{"formula": "Sn5Ge8C", "sg": "Cm", "case": "neutral germanium vacancy defect (site 7 of 8), 42-atom supercell, elemental reference states", "xc": "DFT-PBEsol", "defect formation energy [eV]": 1.2}